First-principles data

Fe4CoPd (Pm) was studied in DFT (PBEsol), where its mean Pd-site bond distance (CN = 8) equals 2.582 angstrom.